Simulation summary

ZrVAs(001) surface (space group I4/mmm); learned potential, on a structure that it relaxed and DFT didn't; ΔE_ads of OH (ML potential for both geometry optimisation and energy) -1.40 eV; ΔE_ads of CO (ML potential for both geometry optimisation and energy) -1.08 eV; ΔE_ads(OH) − ΔE_ads(CO) (MLIP energies, MLIP-optimized structure) -0.31 eV